Calculations on Br5 Ca4 Ge1 (C2/m) with r²SCAN+rVV10 yield a magnetization M of 0.02 μB/atom. With DFT (r2SCAN), we obtain for CuZrVS4 (Imma) an avg. Bader charge (Cu) of 0.63 e, an avg. Bader charge (Zr) of 2.15 e, an avg. Bader charge (V) of 1.51 e and an avg. Bader charge (S) of -1.07 e. Calculations on Ca1 F5 Ti1 (C2/c) with hybrid DFT (HSE06) yield a size of the largest magnetic moment inside any titanium atomic sphere of 0.70 Bohr magnetons. Calculations on C1 Nb2 S2 (R-3m) with r²SCAN+rVV10 yield an interband contribution to ε2 at 3 eV of 13 and an interband contribution to ε2 at 5 eV of 11. With DFT (r2SCAN), we obtain for Fe5 Ga2 Mn5 (C2/m) a bare plasma frequency ωpl of 3.16 eV, a Fermi velocity vF (rms) of 3.11 ×10⁵ m/s, a λ × ρ0 of 19.7 ×10⁻¹⁶ Ω m², a smallest principal plasma frequency of 2.81 eV, a ħω_p (max) of 3.53 eV and a ρ0λ along the best axis of 17.2 ×10⁻¹⁶ Ω m². With DFT (r2SCAN), we obtain for Ag7 Al3 (Pm) an average imaginary part of the interband relative permittivity (800–2500 nm) of 41. With DFT (r2SCAN), we obtain for K2SnCl2F4 (I4/mmm) a density-of-states mass of conduction electrons of 0.71 m_e, an effective conduction band density of states (300 K) of 1.5e+19 per cm³, an energy separation between the two lowest conduction bands of 2.49 eV, a hole eff. mass of 11 m_e, a m*_DOS,h of 18 m_e and a Nv at 300 K of 1.9e+21 per cm³. Calculations on B5 O12 Sc3 (Pmna) with DFT (r2SCAN) yield a first-order pressure coefficient of the electronic gap of 5.1 meV/GPa, a theoretical band gap volume deformation potential of -1.08 eV, a theoretical hydrostatic deformation potential of the lowest direct gap (dE/d ln V) of -1.20 eV and a K of 211 GPa.